{"compound": "Heusler InNi2Ti", "system": "(311) surface plane, spin-restricted", "method": "r2SCAN", "work function φ [eV]": 4.11}
{"compound": "Ce3O13Y5", "space_group": "R-3", "system": "(40-41) surface plane", "method": "r2SCAN", "work function φ [eV]": 3.55}
{"compound": "Ir3Sb2Te9", "space_group": "Cmcm", "system": "(010) surface plane", "method": "r2SCAN", "work function φ [eV]": 4.69}
{"compound": "Sc6C4O", "space_group": "C2/m", "system": "(131) surface", "method": "r2SCAN", "work function φ [eV]": 3.55}